Simulation summary

unfunctionalized (10-10) face of ZnO in the wurtzite structure, surface Zn atom (bonded to 2 O, and to 2 Cl of the adsorbate; 0.2 Å above the adsorbate-free surface's top heavy atom) beside the adsorbed product of the step MoO2Cl* → MoO2* + Cl* (earlier: MoO2Cl2 dissociates at its bond to Cl), coverage 0.75 per nm² by r2SCAN ΔSCF on r2SCAN+rVV10 geometries (remark: its lab check passed, but had no case like this; its calibration, in a metal, may not carry over; the product may have lower forms) → Zn 2p3/2 binding energy (referenced to the vacuum level of the adsorbate-free surface, calibrated to one measured line) 1027.16 eV
bare a-InGaZnO$_4$, surface Zn atom (bonded to 3 O, and to N of the adsorbate; 1.5 Å below the adsorbate-free surface's top heavy atom) beside intact adsorbed ZrCp(NMe2)3, coverage 0.86 per nm² by PBEsol ΔSCF on r2SCAN+rVV10 geometries (remark: its lab check passed, but had no case like this; one small patch, and a learned potential made the glass; its calibration, in a metal, may not carry over; at best metastable, as a reacted form is lower) → Zn 2p3/2 binding energy (referenced to the vacuum level of the adsorbate-free surface, calibrated to one measured line) 1026.99 eV